DFT results

Crystal, Symmetry, Functional, Reflectance (λ = 450 nm) [%], Reflectance (λ = 550 nm) [%], Reflectance (λ = 633 nm) [%], Reflectance (λ = 650 nm) [%]
tetragonal NPdTi2Zr, P4/mmm, DFT-r2SCAN, 52, 49, 48, 49
tetragonal HLaSnZn, P4/nmm, DFT-r2SCAN, 56, 53, 50, 51
hexagonal close-packed Pb, -, DFT-r2SCAN, 79, 72, 69, 68
tetragonal ZnZr2, I4/mmm, DFT-r2SCAN, 57, 56, 55, 56
tetragonal Au4Cu2Sr, I4/mmm, DFT-r2SCAN, 54, 58, 69, 70
orthorhombic AgIn2La, Cmcm, DFT-r2SCAN, 49, 45, 53, 55
Pd2In3, P-3m1, DFT-r2SCAN, 54, 59, 59, 59
trigonal La3PSe2, P-3m1, r2SCAN+rVV10, 23, 15, 10, 10